DFT results

Within PET-OMAD-S (machine-learned potential), Ga2Al2P3Bi (P3m1) is found to have a bulk elastic modulus of 68 GPa.
Within PET-MAD-S 1.6 (machine-learned potential), BaCaAg2P2 (P-3m1) is found to have a bulk elastic modulus of 59 GPa.
Within r2SCAN meta-GGA, Ce2Fe3CoP4 (C222) is found to have a bulk elastic modulus of 144 GPa.
Within PET-OMAD-S (machine-learned potential), SrCa2As2P (Amm2) is found to have a bulk elastic modulus of 48 GPa.
Within EAM (force field), PdPt3Ag (C2/c) is found to have a bulk elastic modulus of 247 GPa.
SrCuSb (P-6m2) was studied in MACE-MPA-0 (machine-learned potential), where its bulk elastic modulus equals 41 GPa.
Zr2TiNiSi4 (Pm) was studied in DFT (PBEsol), where its bulk elastic modulus equals 144 GPa.
Within DFT (PBEsol), ordered RbSrAs0.5Sb0.5 (P4mm) is found to have a bulk elastic modulus of 17 GPa.
LaMn2Ga2 (I4/mmm) was studied in HSE06 hybrid DFT (remark: not the ground state), where its bulk elastic modulus equals 66 GPa.
FeAsSiO (P4mm) was studied in DFT (PBEsol) (remark: not the ground state), where its bulk elastic modulus equals 71 GPa.
Ti3Pt3Ge2C (I-4m2) was studied in PET-OMAD-S (machine-learned potential), where its bulk elastic modulus equals 170 GPa.
LuScSi (I4/mmm) was studied in DFT (PBEsol), where its bulk elastic modulus equals 81 GPa.
BePb2SnTe4 (P2/m) was studied in DFT (PBEsol), where its bulk elastic modulus equals 49 GPa.
Y2NBi (P4/nmm) was studied in DFT (PBEsol), where its bulk elastic modulus equals 77 GPa.
PbLa2SnO6 (R3) was studied in DFT (PBEsol), where its bulk elastic modulus equals 96 GPa.
Within HSE06 hybrid DFT, Ba2Sb2O5 (P21/c) is found to have a bulk elastic modulus of 38 GPa.